Calculated properties

clean CoSi₂(111) with the surface stacking sequence Si/Co/Si, Si atom (bonded to 2 Cl, and to Co and Si of the surface) of intact adsorbed SiCl2, 0.91 nm⁻² coverage / RPBE ΔSCF on r2SCAN+rVV10 geometries (remark: its lab check passed, but had no case like this) / binding energy E_b of the silicon 2p3/2 level with respect to the Fermi energy after calibration to one experimental line 100.67 eV / E_B(Si 2p3/2) − E_B(substrate Si 2p3/2) 1.18 eV
TiN(001)/a-SiO₂/TiN(001) (+1.7 O/nm²), Si atom (bonded to 3 O at 1.62 to 1.72 Å and 1 Si at 2.36 Å; 1.3 Å from the defect's centre; 3.5 Å into the amorphous SiO2 from the electrode's outer plane) at an O vacancy (3.8 Å into the amorphous SiO2 from the electrode's outer plane) in a stack / LAK ΔSCF on r2SCAN geometries (remark: atoms' shifts narrowly missed their lab check; one small model of the interface; the shift's zero is unsure by a few tenths of an eV; the frozen core made Si's shifts 12% too large in test molecules) / Si 2p core-level shift relative to the mean binding energy 3 to 5.5 Å from the metal in defect-free amorphous SiO₂ -0.78 eV
amorphous silicon oxycarbide with 9% C and no H (modelled as Si42C10O64), reaction Si-O + HF → Si-F + H-O of one molecule with one Si-O bond, mean over 3 typical bonds / r2SCAN+rVV10 (remark: this method missed its lab check on reaction energies; the glass is a bond-switching model; at some sites the attacked bond doesn't fully break) / ΔE_r with respect to the isolated gas molecule and the empty glass host (exothermic if < 0) 0.24 eV
elementary step Ru(cyclo[CH₂CHCHCHCHCH])(CO)₃(ads) → Ru(CO)₃(ads) + cyclo[CH₂CHCHCHCHCH](ads) on the Ru(10-15) surface / rev-vdW-DF2 / TS Ru···C distance (bond cleavage) 2.59 Å / ν_imag of the transition state (magnitude, slab frozen) 175 1/cm / q_ads(TS), net Bader charge -1.28 e / ΔE_ZPE‡ for the forward reaction 0.01 eV
aqueous [Sb(C2O4)(OH)2]⁻, seesaw, singlet, ligand bound by 2 carboxyl O; ligand, in any protonation state: oxalate / ωB97M-V/SMD//B3LYP-D4 with 12 explicit outer waters / net IAO charge on the outer-sphere waters -0.28 e
zinc blende gallium arsenide, titanium-on-gallium substitution, M_tot = 1 μ_B at q = 0, M_tot = 2 μ_B at q = -1 / DD-r2SCAN (remark: such values missed their lab check) / Franck–Condon shift d_FC in charge state 0, from the geometry of charge state -1 0.08 eV / Huang–Rhys S of the final charge state 0 after a vertical transition at the geometry of charge state -1 4.0 / effective vibrational energy ħΩ of the charge 0 state along the 0/-1 configuration coordinate 19 meV / Franck–Condon shift d_FC in charge state -1, from the geometry of charge state 0 0.08 eV / Huang–Rhys S of the final charge state -1 after a vertical transition at the geometry of charge state 0 3.9 / effective vibrational energy ħΩ of the charge -1 state along the 0/-1 configuration coordinate 19 meV
two-atom system of uncharged Sr and Os in free space, head-on impact, CM-frame energies, lowest electronic state obtained / scalar-relativistic PBE0 (remark: not checked against measurements; lacks spin-orbit coupling, which matters here) / minimum approach distance at an energy of 1 eV 1.925 Å / minimum approach distance at an energy of 3 eV 1.815 Å / minimum approach distance at an energy of 10 eV 1.623 Å / minimum approach distance at an energy of 30 eV 1.418 Å / minimum approach distance at an energy of 100 eV 1.170 Å
gas-phase electron–SeO(OH)₂ collision process yielding the Se(OH)₂⁺ fragment ion, a neutral O atom and 2 free electrons / ωB97M-V//ωB97X-D3(BJ) (remark: not checked against measurements) / thermochemical onset at 0 K 12.78 eV
zinc-blende SiGe (F-43m), vacancy of Ge, an ordered alloy, net spin 1 μB at charge -1 and 2 μB at charge -2 / HISS (remark: the same atoms are lower as another defect; the spin is unsure; a lower electronic state was found; such values missed their lab check) / Franck–Condon shift d_FC in charge state -1, from the geometry of charge state -2 0.22 eV / Huang–Rhys S of the final charge state -1 after a vertical transition at the geometry of charge state -2 16 / effective vibrational energy ħΩ of the charge -1 state along the -1/-2 configuration coordinate 14 meV / Franck–Condon shift d_FC in charge state -2, from the geometry of charge state -1 0.22 eV / Huang–Rhys S of the final charge state -2 after a vertical transition at the geometry of charge state -1 19 / effective vibrational energy ħΩ of the charge -2 state along the -1/-2 configuration coordinate 12 meV
alpha-gallium nitride, nitrogen-on-gallium antisite, lowest-energy structure taken separately for each charge / DFT-r2SCAN (remark: not checked against measurements) / lowest principal value of the elastic dipole tensor for q = +2, E_F = E_VBM (positive = expansive) -8.9 eV / middle principal elastic dipole moment at charge +2, Fermi level at VBM (sign convention: positive expands the crystal) -2.9 eV / largest elastic dipole eigenvalue at charge +2, Fermi energy at the valence-band maximum (positive if the lattice expands) 12.4 eV
a-InZnO (In:Zn = 5:1), O atom (bonded to 4 In; 3.06 Å from the defect) at interstitial H (charge -1; as a hydroxyl; nearest metals In at 2.7 Å, In at 2.8 Å, In at 2.8 Å, In at 2.8 Å and In at 2.9 Å) / DFT-r2SCAN (remark: such values missed their lab check; a learned potential made the glass; metals trap two of the electrons, and in HSE06 such forms are almost never as stable as charge +1; includes a lasting rearrangement of the glass) / C_Q(¹⁷O) -1.11 MHz / quadrupole asymmetry parameter η 0.79
the gas-phase dissociative ionization e⁻ + AlH3(C2H4) → AlH3 + C2H4⁺ + 2 e⁻ / r2SCAN-D4//ωB97X-D3(BJ) (remark: not checked against measurements) / thermochemical onset at 0 K 10.67 eV
reaction Cu(CH3C(O)CHC(CH2)O)(acac)* → Cu(acac)* + CH3C(O)CHC(CH2)O* on Al-terminated θ-CuAl2(001), acac: acetylacetonate / rev-vdW-DF2 (remark: this method puts whole depositions too far uphill; the surface itself rearranges; a bond is so stretched that an adsorbate may be little more than its pieces) / reaction energy for separately adsorbed reactants and products -1.01 eV
SiH3(NMe2) adsorbed on Si(110), with one H on each top Si atom, adsorbed without dissociation, 0.80/nm² / RPBE-D3//r2SCAN+rVV10 (remark: not checked against measurements) / electronic adsorption energy ΔE_ads, exothermic negative -0.35 eV
a-InGaO (In:Ga = 1:5), O atom (bonded to 1 In and 2 Ga at 1.84 to 2.10 Å) (the lower in coupling of 2 such), quenched structure 2, no defects / HSE06 on r2SCAN geometries (remark: such values missed their lab check; a learned potential made the glass) / C_Q(¹⁷O) 3.23 MHz
clean (001) face of TiSi₂ in the C54 structure, surface Ti atom (bonded to H and 8 Si, and to C and Zn of the adsorbate; 0.1 Å above the adsorbate-free surface's top heavy atom; one of 2 alike) beside intact adsorbed ZnEt2, 0.64 nm⁻² coverage / RPBE ΔSCF on r2SCAN+rVV10 geometries (remark: its lab check passed, but had no case like this; the thin slab distorts; the surface is metastable, as it has a lower form) / E_B(Ti 2p3/2) − E_B(substrate Ti 2p3/2) 0.66 eV
the Σ41 (443)[1-10] symmetric tilt grain boundary in CsCl-type NiAl / LAK + Landauer transport (remark: the same calculation in r2SCAN missed its lab check on pure metals' clean boundaries) / ASR (area-specific resistance) 0.785 fΩ m² / mean electron reflection probability 45.7 % / ballistic Landauer conductance per unit area 0.5822 ×10¹⁵ S/m²
two-atom system of uncharged V and Ni in free space, lowest-energy electronic solution found, vs. two non-interacting atoms / scalar-relativistic CCSD(T) (remark: not checked against measurements) / E_int at R = 0.25 Å 7117.7 eV / E_int at R = 0.3 Å 4568.1 eV / E_int at R = 0.35 Å 3096.4 eV / E_int at R = 0.4 Å 2196.9 eV / E_int at R = 0.45 Å 1576.4 eV / E_int at R = 0.5 Å 1099.9 eV
gaseous GeBr3I, name: tribromoiodogermane / B2GP-PLYP-D3(BJ)//ωB97X-D3(BJ) (remark: not checked against measurements) / adiabatic ionization energy 9.68 eV / electron affinity (adiabatic) 2.35 eV
alpha-alumina (R-3c, no. 167), palladium-on-aluminum substitution, defects of charge +1 at 1 × 10²⁰ cm⁻³, no scattering by free electrons or holes / r2SCAN + T-matrix and Boltzmann transport (remark: this method missed its lab check on dopants that give free carriers) / mean phonon-defect scattering rate at 2 THz (mass perturbation only) 0.80 ns⁻¹ / mean phonon-defect scattering rate at 3 THz (mass perturbation only) 6.5 ns⁻¹ / mean phonon-defect scattering rate at 4 THz (mass perturbation only) 50 ns⁻¹ / mean phonon-defect scattering rate at 6 THz (mass perturbation only) 190 ns⁻¹ / mean phonon-defect scattering rate at 8 THz (mass perturbation only) 81 ns⁻¹ / mean phonon-defect scattering rate at 12 THz (mass perturbation only) 42 ns⁻¹
NH3 adsorbed on Mo(110) precovered with 10.7 O per nm², 1.12 nm² cell / rev-vdW-DF2 (remark: the layer has a lower arrangement that the search missed) / Bader net charge Q_ads 0.14 e / Δφ on adsorption -0.67 eV / wavenumber of the stiffest harmonic adsorbate mode 3424 1/cm
initially bare Pt(111), after adsorbing 1.2 Cl per nm², reaction Cl(g) → Cl(surface), 0.80 nm² cell / r2SCAN+rVV10 (remark: this method missed its lab check; r2SCAN+rVV10's magnetism here may be an artefact) / mean ΔE_rxn from zero up to this coverage -2.99 eV
bare tungsten(110), isopropoxodimethylaluminium adsorbed on a full inhibitor layer of butanethiol (bound by BuSH → C4H9* + S* + ½ H2; 2.7 per nm²), 1.48 nm² supercell, gas pressure 10 Pa / transition-state theory on r2SCAN+rVV10 (remark: not checked against measurements; with estimated vibrations) / log₁₀ of the equilibrium fractional surface coverage of the undissociated molecule at 250 °C, reactions excluded -8.3
[Ag(NH₃)(H₂O)₃]⁺(aq) + NH₃(aq) ⇌ [Ag(NH₃)₂]⁺(aq) + 3 H₂O / LC-ωPBE-D3(BJ)/SMD//B3LYP-D4 with no outer waters (remark: the same calculation in ωB97M-V/SMD missed its lab check; the method's mean absolute error on like measurements is 8.8 log units) / log10 of the complex formation constant at 25 °C 11.2
SiF₄(ads) on the mixed Ni–Si termination of NiSi(010) (unit cell edges b < a < c) / rev-vdW-DF2 / longest F-Si bond length in the adsorbate 1.58 Å
α-cristobalite SiO₂(101) surface with 4.9 single silanol groups per nm², C atom (in C7H11HfO2; bonded to 3 H and O) of the adsorbed product of the step O-Hf(MeCp)2(OMe)* + H2O → O-Hf(MeCp)(OH)(OMe)* + MeCpH (earlier: Hf(MeCp)2Me(OMe) binds at O-H and loses Me as CH4), 0.61 nm⁻² coverage / HSE06 ΔSCF on r2SCAN+rVV10 geometries (remark: not checked against measurements; the product may have lower forms) / core-level C 1s binding-energy shift (relative to C bonded to 3 H and O in gaseous Hf(MeCp)2Me(OMe)) 0.32 eV
gaseous SiF3(hfac), name: trifluoro(hexafluoroacetylacetonato)silane / ωB97M-V without VV10//ωB97X-D3(BJ) / magnitude of the dipole moment 2.40 D
bare rutile TiO2(110), ordered monolayer of the phosphonic acid C8H19O3P (R-PO(OH)2 → RPO3H* + H*, R = octyl, H* on a surface anion), 2.61 molecules/nm², 1 per cell / rev-vdW-DF2 (remark: this kind of calculation missed its lab check; sensitive to the slab's thickness; such tilts were far too large) / polar angle of the tail axis measured from the substrate normal 64 degrees
gas-phase reaction WF5(OtBu) → WF5 + OtBu / a collision-limit estimate on ωB97M-V//PBE0-D3(BJ) (remark: not checked against measurements; unsure, as CCSD(T) disagrees) / log10 of the upper-bound first-order rate constant (s⁻¹) in the high-pressure limit at 200 °C -21.8 / log10 of the upper-bound first-order rate constant (s⁻¹) in the high-pressure limit at 300 °C -14.5 / log10 of the upper-bound first-order rate constant (s⁻¹) in the high-pressure limit at 400 °C -9.4
half-reaction [Ge(OH)₅]⁻(aq) + 2 H⁺(aq) + 2 e⁻ → [Ge(OH)₃]⁻(aq) + 2 H₂O / ωB97M-V/SMD//B3LYP-D4 with 12 explicit outer waters plus a DLPNO-CCSD(T) correction found without them (remark: the method's mean absolute error on like measurements is 0.09 V) / standard electrode potential relative to the standard hydrogen electrode (SHE) -0.21 V
two-atom system of uncharged Ni and Au in free space, lowest-energy electronic solution found, vs. two non-interacting atoms / scalar-relativistic r2SCAN (remark: not checked against measurements) / E_int at R = 1.4 Å 24.89 eV / E_int at R = 1.5 Å 14.80 eV / E_int at R = 1.6 Å 8.240 eV / E_int at R = 1.8 Å 1.261 eV / E_int at R = 2 Å -1.449 eV / E_int at R = 2.2 Å -2.362 eV
zinc-blende InP (F-43m), interstitial O, charge 0, atom: O with 1 P at 1.58 Å and 1 In at 2.09 Å, part of the defect / PBEsol ΔSCF on r2SCAN geometries (remark: such values missed their lab check; one k-point can split like atoms by about 0.3 eV) / O 1s XPS chemical shift vs. O on the P site (q = +1) -0.43 eV